rhombohedral Li2TlSbBr6 in No. 148; r2SCAN; orientationally averaged effective hole mass (harmonic average) 0.664 m₀
rhombohedral Pb2SBr2 in No. 166; rVV10; formation energy per atom -1.0 eV/atom
Nb5W in C2/m; PET-MAD-S 1.6 (machine-learned potential); average volume per atom 18 Å^3/atom
orthorhombic copper metagermanate; LDA (remark: not the ground state); magnetic moment per atom 0.1 μB/atom
rhombohedral Sr3Sc4O9 in No. 146; SOGGA (remark: doubtful: it includes the strain energy of another functional's geometry); formation energy per atom -3.3 eV/atom
cubic BaSrFe2S6 in No. 225; r2SCAN (remark: doubtful); compression modulus 66 GPa
monoclinic CdHgZn2TeSe3 in No. 8; PBEsol; formation energy per atom -0.5 eV/atom
cubic Rh4Sn3Pb5 in No. 215; PBEsol; Debye temperature from elastic wave velocities 180.7 K
tetragonal moly disilicide in No. 123; PBEsol; formation energy per atom 0.1 eV/atom; vs experiment: MoSi2 (I4/mmm): formation enthalpy -31.48 kcal/mol (298 K)
tetragonal LiAgGa2Se4 in No. 82; PBEsol (remark: doubtful); static k value 10
orthorhombic RbAgH2I4 in No. 23; r2SCAN+D3(BJ); CBM effective mass 0.34 m₀
trigonal TiV2S3Se3 in No. 156; rVV10; compression modulus 38 GPa